{"formula": "LaWBO6", "sg": "P21", "xc": "DFT-r2SCAN", "elastic stiffness constant C46 [GPa]": -8.0}